Simulation summary

B1 TiC, substitutional Re impurity at the Ti site, 12.5% Re substitution; PBEsol; density of states within about 0.4 eV of the Fermi level: 0.337 states/eV per atom
Au6Cu5In, (001)-cut slab, approximately 13 Å thick, {110} in cubic notation, with nickel replacing the outermost gold; HSE06; work function: 4.5 eV